Computed values

Task: estimate the DFT-r2SCAN result for trigonal BaSi2.
Answer: average interband dielectric loss factor ε″ over the 800–2500 nm band 9.5

Q: What does DFT-r2SCAN give for hexagonal CuNiTa (space group P-6m2)?
A: The average interband dielectric loss factor ε″ over the 800–2500 nm band is 22.